Simulation summary

Formula; System; Method; Remark; Change in apparent activation energy relative to the clean surface, both measured from the gas phase [eV]
reaction of adsorbed IrCl(CO)3 with adsorbed B to give adsorbed Ir(CO)3 and adsorbed BCl on Ir(111) pre-covered with 21.3 B atoms per nm²; lateral cell area: 1.03 nm²; rev-vdW-DF2; "this method missed its lab check on clean surfaces' barriers; the search may have missed a lower arrangement of the layer"; 1.75
breakdown of Mo(PF3)6* into Mo(PF3)5* and PF3* on an Mo(110) surface carrying a preadsorbed O layer of 6.8 atoms per nm²; lateral cell area: 1.75 nm²; rev-vdW-DF2; "this method missed its lab check on clean surfaces' barriers; the clean surface's cell may differ in width; the clean surface's value is doubtful"; 0.26
formation of Ru(CH2CHCHCH2)(CO)2* and CO* from Ru(CH2CHCHCH2)(CO)3* on the (0001) facet of Ru already carrying 7.5 CO* per nm²; lateral cell area: 1.59 nm²; RPBE//rev-vdW-DF2; "the saddle has no imaginary mode on a rigid slab; it binds differently on the clean surface; the top lies below the separated reactants or products"; 1.67
the reaction Rh(C2H4)2(acac)* → Rh(CH3C(O)CHC(CH2)O)(C2H4)2* + H* on Rh(111) precovered with 10.2 Si per nm²; 1.57 nm² cell, acac: acetylacetonate; optB88-vdW//rev-vdW-DF2; "the same calculation in rev-vdW-DF2 missed its lab check on clean surfaces' barriers; the surface itself rearranges; the clean surface's value is doubtful; it binds differently on the clean surface"; -0.71